DFT (LDA) gives a neutral V_Mo center (site 2 of 4) in Mo4S3Se4Te (P3m1) (simulation box of 48 atoms) (remark: doubtful: the moment doesn't fit the electron count, so bands are partly filled on this k-mesh) a cell spin magnetic moment of 0.560 μ_B and a largest local magnetic moment (spin contribution) of 0.061 μ_B.
MS2 gives a P_Ge center (next to 4 Ge) in ordered Si0.5Ge0.5 (R-3m) (substitution level 1/16) (remark: doubtful: it includes the strain energy of another functional's geometry) a substitution energy E_sub of 0.54 eV.
rev-vdW-DF2 predicts that a Te_Cl center in α-BeCl2 (Ibam) (x_Te = 5%) has a cell spin magnetic moment of 1 μ_B and a largest local magnetic moment (spin contribution) of 0.452 μ_B.
DFT (PBEsol) gives a neutral V_Si center (next to 2 Ge and 2 Si) in Ge2Si (C2/m) (simulation box of 36 atoms) an average outward displacement of the defect's nearest neighbors of -0.529 Å and a maximum change in position of a host atom of 1.979 Å.
DFT (PBEsol) gives the (010) face of PtPd2Ni3Si3 (platinum palladium nickel silicide) (Amm2) (10.5 Å thick film) a specific surface energy of 2.01 J/m^2.
DFT (LDA) gives ZrSi2GeO8 (P2/m) a directionally averaged hole effective mass (harmonic mean) of 1.563 m₀.
DFT (PBEsol) predicts that the (11-20) face of hcp Y (9.0 Å thick film) has a density of states N(E) averaged over approximately E_F ± 0.2 eV of 1.961 states/eV per atom.
SCAN predicts that the (11-20) face of Pb4CdSTe4 (R3m) (4.4 Å thick film) has an ionisation energy of 5.03 eV.
DFT (PBEsol) predicts that Fe3CoIr3In intermetallic (Pmmm) has a density of states N(E) averaged over approximately E_F ± 0.4 eV of 0.961 states/eV per atom, a spin polarisation of the electronic states near the Fermi level of -32.51 %, a largest local magnetic moment (spin contribution) of 2.942 μ_B and a mixing enthalpy with respect to Pmmm Fe3Ir4In and Pmmm Fe3Co4In of -10.29 meV atom⁻¹.
DFT (PBEsol) predicts that a neutral V_Sn center in ordered Si0.5Ge0.25Sn0.25 (P3m1) (relative to the pure elements, supercell of 36 atoms) has a formation energy of 2.31 eV.
DFT (PBEsol) gives a two-dimensional crystal of WSeTe (remark: doubtful) an ionisation energy of 4.68 eV.
PET-MAD-S 1.6+D3(BJ) (machine-learned potential) gives a two-dimensional crystal of ordered InSe0.5S0.5 (Pm) (1L) a cleavage energy of 0.29 J/m^2.
MACE-MPA-0 (machine-learned potential) gives HfTaSi4 (hafnium tantalum silicide) (C2/m) a bulk modulus B of 165 GPa.
hybrid DFT (HSE06) predicts that the (11-20) face of ordered AlP0.5As0.5 (R3m) (3.9 Å thick film) has an EA of 3.50 eV.
SCAN predicts that the (001) face of NaCl-type TlI (10.7 Å thick film) has an EA of 2.97 eV. Measurements on TlI (Cmcm) find an electron affinity of 3 eV (p-type).
DFT (PBEsol) gives a neutral V_N center in ordered Sc0.5In0.5N (R-3m) (biaxially strained by +1.6% in the (0001) plane ({111} in cubic notation), cell of 28 atoms, elemental reference states) a formation energy of 2.80 eV.
DFT (r2SCAN) predicts that a neutral V_Li center (site 1 of 2) in Li3In intermetallic (I4/mmm) (simulation box of 32 atoms) has an average outward displacement of the defect's nearest neighbors of -0.058 Å and a maximum change in position of a host atom of 0.136 Å.
DFT (r2SCAN) gives a Bi_Si center (site 3 of 5) in SiC (P3m1) (substitution level 1/20) a unit cell dimension a of 3.112 Å, a cell parameter along the c axis of 12.73 Å, an average bond length at the dopant site (4 nearest neighbors) of 2.152 Å and a volume change per atom of 3.397 %.
SevenNet-l3i5 (machine-learned potential) predicts that the (010) surface of RbK5Cl6 (C2/m) (20.0 Å film) has a specific surface energy of 0.26 J/m^2.
EAM (force field) predicts that the (110) surface of Ti4AgCu (P4/mmm) (4.1 Å film) has a specific surface energy of 1.41 J/m^2.
HSE06@PBE gives a (100) film of Al2O3 (about 12 Å thick) a calculated energy band gap of 6.21 eV.
LAK predicts that the (11-20) face of ordered Sn0.25Si0.75 (P3m1) (hydrogen-terminated film, 4.0 Å thick) has an EA of 2.44 eV.
r2SCAN+D3(BJ) gives the (11-20) surface of Ga2S3 (R-3c) (9.3 Å film) an ionisation energy of 6.64 eV.
DFT (PBEsol) gives Mn substituting for Ga in wurtzite GaN (P63mc) (1 in 18) a largest local magnetic moment (spin contribution) of 3.049 μ_B.
PBE+D3(BJ) predicts that a two-dimensional crystal of matlockite-type SrFI (2-layer) has a conduction-band effective mass of 0.36 m₀.
MACE-MPA-0 (machine-learned potential) gives ordered WSi1.5Ge0.5 (Amm2) a lowest q = 0 optical phonon frequency ν_opt (minus sign if imaginary) of 125.8 cm-1.
WC predicts that the (100) face of FeCo2Ni intermetallic (I-4m2) (5.2 Å thick film) (remark: doubtful: it includes the strain energy of another functional's geometry) has a specific surface energy of 3.20 J/m^2.
vdW-DF-cx predicts that LaYNb2O8 (lanthanum yttrium niobium oxide) (C2) (remark: doubtful: it includes the strain energy of another functional's geometry) has a ΔH_f of -3.36 eV/atom.
DFT (PBEsol) predicts that Bi substituting for W in NbW2CN2 (P-6m2) (under -2.4% of biaxial strain in the (0001) plane (on the ordered crystal's own axes), 1 in 8) has a substitution energy E_sub of 7.76 eV.
DFT (PBEsol) predicts that the (110) surface of B2 CoAl (Pm-3m) (8.0 Å film) has a work function Φ of 4.94 eV.
DFT (PBE) predicts that MnZnOS (P3m1) has a mean atomic volume of 16.8 Å³/atom.
DFT (PBEsol) predicts that the (001) face of pyrite-type OsSe2 (5.9 Å thick film) has an ionisation energy of 4.81 eV.